First-principles data

Task: estimate the PET-OMAD-S (machine-learned potential) result for Bi2SSb2SeTe4 [#8].
Answer: formation enthalpy -0.2 eV/atom

Task: estimate the DFT-r2SCAN result for CaS3Zr [#62] (remark: doubtful: it includes the strain energy of another functional's geometry).
Answer: formation enthalpy -2.0 eV/atom

Q: What does SevenNet-l3i5 (machine-learned potential) give for HgK2O2 [#139]?
A: The formation enthalpy is -1.1 eV/atom.

Q: What does BLYP give for CoMo3Ta3W2 [#146] (remark: doubtful: it includes the strain energy of another functional's geometry)?
A: The formation enthalpy is 0.0 eV/atom.

Task: estimate the DFT-PBEsol result for orthorhombic BaGeO3.
Answer: formation enthalpy -2.4 eV/atom

Task: estimate the PET-OMAD-S+D3(BJ) (machine-learned potential) result for an isolated sheet of GaInSSe [#156] (1 layer).
Answer: formation enthalpy -0.4 eV/atom

Q: What does DFT-PBE give for an isolated sheet of CrS3Si (remark: not the ground state)?
A: The formation enthalpy is -0.6 eV/atom.

Task: estimate the DFT-r2SCAN result for M'-LuTaO4 [P2/c] (remark: doubtful: it includes the strain energy of another functional's geometry).
Answer: formation enthalpy -3.6 eV/atom

Q: What does MACE-MPA-0 (machine-learned potential) give for Ge2BiSbTeSe4 [Cm]?
A: The formation enthalpy is -0.2 eV/atom.

Task: estimate the DFT-PBE result for InN4ScY2 [#12] (remark: doubtful: it includes the strain energy of another functional's geometry).
Answer: formation enthalpy -1.4 eV/atom

Q: What does rSCAN give for α-Bi2O3 [P21/c] (remark: doubtful: it includes the strain energy of another functional's geometry)?
A: The formation enthalpy is -1.4 eV/atom.
In experiments on it, the formation enthalpy is -573.9 kJ/mol.

Q: What does r²SCAN+D3(BJ) give for GeS4Sn [#10] (remark: doubtful: it includes the strain energy of another functional's geometry)?
A: The formation enthalpy is -0.4 eV/atom.